First-principles data

Compound  Space group  System  Method  Remark  Result
TlGeVCl6  P312  neutral interstitial vanadium, 27-atom cell  PBEsol  -  net spin moment of the cell 11 μB; largest spin moment on one atom 2.321 μB
Ca3V2O8  C2/m  tin incorporated on the vanadium sublattice, 1 in 8  PBEsol  doubtful: two programs disagree under PBEsol  substitution energy 6.9 eV
TaNbC2  I41/amd  (101)-oriented surface, 11.9 Å film  r2SCAN+SOC  -  work function 3.7 eV
Ti2Ni4CdGa  P4/mmm  zinc incorporated on the gallium sublattice, 1 in 4  HSE06  -  density of states within about 0.4 eV of the Fermi level 0.556 states/eV per atom
Sr2HgO2Br2  C2/m  zinc incorporated on the mercury sublattice, 1 in 4  HISS  -  theoretical widest gap near the Fermi level 5.255 eV; theoretical gap between filled and empty levels 5.255 eV
CoAg2Cu3  P-3m1  -  PBEsol+SOC  -  density of states within about 0.2 eV of the Fermi level 0.562 states/eV per atom; largest spin moment on one atom 1.652 μB; largest orbital moment on one atom, in size 0.109 μB
enargite-type Cu3PS4  -  antimony incorporated on the sulfur sublattice (site 1 of 3), 1 in 16  HSE06  doubtful: it includes the strain energy of another functional's geometry  substitution energy 2.2 eV
Au12Ge  Im-3  -  HSE06  doubtful: it includes the strain energy of another functional's geometry  energy of formation 0.1 eV/atom